[r2SCAN+rVV10] (011) surface of non-polar orthorhombic (Pbcn) Hf0.5Zr0.5O2, water chemical potential of -1.0 eV referenced to the isolated H2O molecule at 0 K, most stable termination found (remark: this method missed its lab check): γ = 1.14 J m⁻²
[r2SCAN+rVV10] the (10-11) surface of hexagonal (P-3m1) La2O3, with water at a chemical potential of -1.5 eV from a free molecule's energy at 0 K, lowest termination found (remark: this method missed its lab check): γ = 1.01 J m⁻²